Simulation summary

According to PET-OMAD-S (machine-learned potential), ZrCu2Ga [Fm-3m, #225] has a stiffness matrix element C44 of 38.12 GPa, a Poisson's ratio (Voigt–Reuss–Hill average) of 0.406, a longitudinal acoustic velocity (polycrystalline average) of 4.435 km/s, a vt (polycrystal) of 1.767 km/s and a ΘD (elastic) of 244.3 K.